Simulation summary

When Pt at the Ga position in zinc-blende gallium monoarsenide (F-43m, No. 216) (charge +1, spin 1, about Cs symmetry, nucleus: Pt with 4 As at 2.42 to 2.44 Å, part of the defect and with the most spin) is calculated with PBEsol on HSE06 geometries (remark: transition-metal guests' couplings missed their lab check; the ground state is unsure; sensitive to the k-mesh; the orbital term is left out, and may be large), the axial component (A_∥ − A_iso)/2 of the ¹⁹⁵Pt hyperfine tensor is -80.7 MHz.
We ran PBEsol on HSE06 geometries on interstitial Pt in wurtzite GaN (P63mc) (charge +1, spin 1/2, about C1 symmetry, nucleus: Pt with 3 N at 1.95 to 2.45 Å and 5 Ga at 2.23 to 2.67 Å, part of the defect and with the most spin) (remark: transition-metal guests' couplings missed their lab check; the orbital term is left out, and may be large) and found that its axial component (A_∥ − A_iso)/2 of the ¹⁹⁵Pt hyperfine tensor is -162 MHz.